{"compound": "bulk wurtzite Al0.67Sc0.33N", "system": "ordered alloy with zigzag chains of the rarer cation, at +1% biaxial strain in its (0001) plane", "method": "r²SCAN+rVV10", "remark": "not checked against measurements", "spontaneous polarization normal to (0001) (counted from the layered hexagonal structure) [μC/cm²]": 98.9}